Computed values

Calculations on a Ba dopant on a Hf site adjacent to a Li interstitial defect in monoclinic hafnium oxide (charge 0, spin 1/2, about C1 symmetry, nucleus: O with 3 Hf at 2.04 to 2.12 Å, 2.63 Å from the atom with the most spin) with DD-PBE0 on HSE06 geometries (remark: this charge is never the stable one) yield an isotropic ¹⁷O hyperfine coupling a of -7.05 MHz, an axial ¹⁷O hyperfine coupling b (A∥ = a + 2b) of -4.80 MHz, a quadrupole coupling eQVzz/h of ¹⁷O of -0.69 MHz and a net spin on the atom (in its Voronoi cell) of 0.026 electrons.
Calculations on a Pt dopant on an Al site in α-alumina (R-3c) (charge 0, spin 1/2, about C1 symmetry, nucleus: O with 3 Al at 1.81 to 1.96 Å and 1 Pt at 2.19 Å, 2.19 Å from the atom with the most spin) with HSE06 yield an isotropic ¹⁷O hyperfine coupling a of -96.6 MHz, an axial ¹⁷O hyperfine coupling b (A∥ = a + 2b) of -26.9 MHz, a quadrupole coupling eQVzz/h of ¹⁷O of 2.30 MHz, a field-gradient asymmetry η of 0.41, a net spin on the atom (in its Voronoi cell) of 0.155 electrons and a net s spin on the atom (in its PAW sphere) of 0.012 electrons.